Computed values

[r2SCAN+U] FeClF (P21): total magnetic moment per atom = 0.00 μB/atom